DFT results

Compound	Space group	Method	Remark	E<sub>mix</sub> (ref. SrInSn and SrAlSn, both P63/mmc) [meV per atom]
Sr4AlIn3Sn4	P3m1	LAK	doubtful: it includes the strain energy of another functional's geometry	8.929